According to HISS, an O vacancy with Mg in place of Hf beside it near the interface of monoclinic HfO2(001) on amorphous SiO2 (0.2 Å inside the m-HfO₂ layer, measured from interface 1) (remark: one site in one model; a metastable level in HSE06; the same calculation in HSE06 missed its lab check) has a height of the -1/-2 charge-state transition level above the valence band maximum of monoclinic HfO₂ of 4.57 eV.